r2SCAN+rVV10 gives the reaction O-H* + Hf(NMe2)4 → O-Hf(NMe2)3* + HNMe2 (Hf(NMe2)4 = tetrakis(dimethylamido)hafnium) at a full inhibitor layer of bis(dimethylamino)dimethylsilane (bound by SiMe2(NMe2)2 + H* → SiC4H12N* + C2H7N; 2.1 per nm²) on a-SiO2 slab with 4.1 surface OH per nm² (1.45 nm² supercell) (remark: not checked against measurements; one patch of a glass that a learned potential made; the slab has a lower form) an ETS − E(separated reactants) of -0.27 eV, an activation energy from the adsorbed state of 0.45 eV, an energy change of reaction from isolated reactants to adsorbed products of -1.28 eV and an energy of the separated products relative to the separated reactants of -0.76 eV.

r2SCAN+rVV10 predicts that the reaction O-[C3H9Si]* + Mo(NtBu)2(NMe2)2 → O-Mo(NtBu)2(NMe2)* + [C3H9Si]NMe2 (Mo(NtBu)2(NMe2)2 = bis(tert-butylimido)bis(dimethylamido)molybdenum) at a full inhibitor layer of (dimethylamino)trimethylsilane (bound by SiMe3(NMe2) + H* → SiC3H9* + C2H7N; 2.7 per nm²) on a-Al2O3 slab with 7.2 surface OH per nm² (1.11 nm² supercell) (remark: not checked against measurements; one patch of a glass that a learned potential made; the slab has a lower form) has an ETS − E(separated reactants) of 1.33 eV, an energy change of reaction from isolated reactants to adsorbed products of 0.47 eV and an energy of the separated products relative to the separated reactants of 0.78 eV.

optB88-vdW//r2SCAN+rVV10 predicts that the reaction Ru(tmm)(CO)3 → Ru(tmm)(CO)2* + CO* (Ru(tmm)(CO)3 = tricarbonyl(trimethylenemethane)ruthenium) at a full inhibitor layer of C6H6 (bound by C6H6 → C6H6*; 2.5 per nm²) on Ru (0001), bare (1.57 nm² supercell) (remark: not checked against measurements; includes a rearrangement of the surface; the inhibitors move aside, over an unknown barrier; the top may be a constrained point on the way into the layer) has an ETS − E(separated reactants) of 0.70 eV and a TS energy on the inhibited surface relative to that on the uninhibited surface, each at its best site of 3.85 eV.

rev-vdW-DF2//r2SCAN+rVV10 gives the reaction O-H* + HfCp(NMe2)3 → O-Hf(C5H5)(NMe2)2* + HNMe2 (HfCp(NMe2)3 = (cyclopentadienyl)tris(dimethylamido)hafnium) at a full inhibitor layer of pivalic acid (bound by tBuCOOH + OH* → C5H9O2* + H2O; 3.3 per nm²) on a-HfO2 slab with 6.7 surface OH per nm² (1.19 nm² supercell) (remark: not checked against measurements; a surface atom is drawn up, over an unknown barrier; an unconfirmed saddle; one patch of a glass that a learned potential made) an ETS − E(separated reactants) of 2.07 eV, an activation energy from the adsorbed state of 2.67 eV and a TS energy on the inhibited surface relative to that on the uninhibited surface, each at its best site of 3.47 eV.

HSE06-D3(BJ)//r2SCAN+rVV10 predicts that the reaction N-H* + Hf(NMe2)4 → N-Hf(NMe2)3* + HNMe2 (Hf(NMe2)4 = tetrakis(dimethylamido)hafnium) at a full inhibitor layer of butanoic acid (bound by nPrCOOH + NH2* → C4H7O2* + NH3; 4.3 per nm²), less one molecule per cell, on a-Si3N4 slab terminated by NH2 (4.3 nm⁻²) and NH (4.3 nm⁻²) (1.16 nm² supercell) (remark: not checked against measurements; an unconfirmed saddle; its edge-sharing tetrahedra may be unusually reactive; one patch of a glass that a learned potential made; the slab has a lower form) has an ETS − E(separated reactants) of 1.44 eV, an activation energy from the adsorbed state of 2.18 eV and a TS energy on the inhibited surface relative to that on the uninhibited surface, each at its best site of 2.37 eV.

optB88-vdW//r2SCAN+rVV10 predicts that the reaction Mo(PhEt)2 → C16H19Mo* + H* (by C-H scission; Mo(PhEt)2 = bis(ethylbenzene)molybdenum) at a full inhibitor layer of butylphosphonic acid (bound by BuPO3H2 → PC4H10O3* + ½ H2; 5.4 per nm²), less one molecule per cell, on bare W(110) (1.48 nm² cell) (remark: not checked against measurements; an unconfirmed saddle; the reference layer relaxed to a lower form) has an ETS − E(separated reactants) of 1.66 eV, an activation energy from the adsorbed state of 2.50 eV and a TS energy on the inhibited surface relative to that on the uninhibited surface, each at its best site of 4.55 eV.